First-principles data

A Si atom (bonded to 3 H and Si) of intact adsorbed Si2H6 on hydroxylated wurtzite ZnO(0001), with 5.6 bridging OH per nm² (coverage 0.92 per nm²) was studied in PBEsol ΔSCF on r²SCAN+rVV10 geometries (remark: not checked against measurements; the slab has an unscreened polarization field; at best metastable, as a reacted form is lower; a bond of the surface opens), where its BE(Si 2p3/2) − BE(Si 2p3/2, Si bonded to 3 H and Si in Si₂H₆ gas) equals -3.37 eV.

A Si atom (in C3H9Si; bonded to 3 C, and to O of the surface) of reacted SiMe3Cl (split into C3H9Si (on Cu and O) and Cl (on Cu)) on bare Cu₂O(111) surface (θ = 0.81 nm⁻²) was studied in r²SCAN ΔSCF on r²SCAN+rVV10 geometries (remark: not checked against measurements; another termination may be more stable; the surface is metastable, as it has a lower form; includes a rearrangement of the slab; other products may be lower), where its ΔEB(Si 2p3/2) relative to Si bound to one Cl and 3 C in gaseous (CH3)3SiCl equals -0.62 eV, its initial-state component of the Si 2p3/2 core-level shift (CLS) with respect to Si bonded to 3 C and Cl in the free SiMe3Cl molecule equals 0.85 eV and its final-state contribution to the Si 2p3/2 core-level shift vs. Si bonded to 3 C and Cl in gas-phase SiMe3Cl equals -1.47 eV.

Within r²SCAN ΔSCF on r²SCAN+rVV10 geometries, a Si atom (bonded to 3 Cl and Si) of intact adsorbed Si2Cl6 on bare Ge(100) slab with p(2×2) dimer buckling (θ = 0.78 nm⁻²) (remark: not checked against measurements; at best metastable, as a reacted form is lower) is found to have a BE(Si 2p3/2) − BE(Si 2p3/2, Si bonded to 3 Cl and Si in Si₂Cl₆ gas) of -2.48 eV, an initial-state Si 2p3/2 binding energy shift with respect to Si bound to 3 Cl and another Si in gaseous Si₂Cl₆ of -0.75 eV and a relaxation contribution to the Si 2p3/2 chemical shift, referenced to silicon bonded to 3 Cl and one Si in the free Si₂Cl₆ molecule of -1.73 eV.

A Si atom (bonded to 3 H and N, and to Ru of the surface) of intact adsorbed SiH3(NEt2) on 0.25 ML O(hcp)/Ru(0001)-(2×2) (θ = 0.99 nm⁻²) was studied in PBEsol ΔSCF on r²SCAN+rVV10 geometries (remark: not checked against measurements; at best metastable, as a reacted form is lower), where its core-level Si 2p3/2 binding-energy shift (relative to Si bonded to 3 H and N in gaseous SiH3(NEt2), after adding the adsorbate-free surface's work function) equals -0.77 eV.

A Si atom (in C4H12NSi; bonded to N and 2 C, and to 3 Ta of the surface) of reacted SiMe2(NMe2)2 (split into C4H12NSi (on Ta), C2H5N (on Ta) and H (on Ta)) on bare Ta(110) surface (θ = 0.81 nm⁻²) was studied in PBEsol ΔSCF on r²SCAN+rVV10 geometries (remark: not checked against measurements; other products may be lower), where its core-level Si 2p3/2 binding-energy shift (relative to Si bonded to 2 N and 2 C in gaseous SiMe2(NMe2)2, after adding the adsorbate-free surface's work function) equals -0.77 eV.

A Si atom (bonded to 3 C and Cl) of intact adsorbed SiMe3Cl on unterminated 4H-SiC(11-20) surface (θ = 0.93 nm⁻²) was studied in r²SCAN ΔSCF on r²SCAN+rVV10 geometries (remark: not checked against measurements; at best metastable, as a reacted form is lower; less sure, as electrons probably drifted into a level that the hole pulls down), where its ΔEB(Si 2p3/2) relative to Si bound to one Cl and 3 C in gaseous (CH3)3SiCl equals 0.24 eV and its final-state contribution to the Si 2p3/2 core-level shift vs. Si bonded to 3 C and Cl in gas-phase SiMe3Cl equals -1.39 eV.

Within r²SCAN ΔSCF on r²SCAN+rVV10 geometries, a Si atom (bonded to 2 N and 2 C) of intact adsorbed SiMe2(NMe2)2 on bare Pd(111) (coverage 0.95 per nm²) (remark: not checked against measurements) is found to have a core-level Si 2p3/2 binding-energy shift (relative to Si bonded to 2 N and 2 C in gaseous SiMe2(NMe2)2, after adding the adsorbate-free surface's work function) of 0.84 eV, an initial-state part of the Si 2p3/2 shift (relative to Si bonded to 2 N and 2 C in gaseous SiMe2(NMe2)2, after adding the adsorbate-free surface's work function) of 2.74 eV and a final-state (screening) part of the Si 2p3/2 shift (relative to Si bonded to 2 N and 2 C in gaseous SiMe2(NMe2)2, after adding the adsorbate-free surface's work function) of -1.90 eV.

A Si atom (in H2ISi; bonded to 2 H and I, and to Ti of the surface) of the adsorbed product of the step SiH2I2 → SiH2I* + I* on bare TiN(100) surface (θ = 0.86 nm⁻²) was studied in PBEsol ΔSCF on r²SCAN+rVV10 geometries (remark: not checked against measurements; the program warned about the relaxation's electronic state; the product may have lower forms), where its vacuum-referenced Si 2p3/2 binding-energy shift (work function of the adsorbate-free surface added) vs. gas-phase SiH₂I₂ (Si bonded to 2 H and 2 I) equals -4.89 eV.